F-terminated α-cristobalite SiO$_2$(101) (4.9 F nm⁻²), etch step (*O)SiF3 + HF(g) + NH3(g) → *OH + NH3(g) + SiF4(g) (HF breaking the last Si-O back bond, with NH3 as the proton's relay; once the site has reacted with 2 HF), cell area 1.63 nm² by r2SCAN+rVV10 -> new O-H bond length in the product 0.97 Å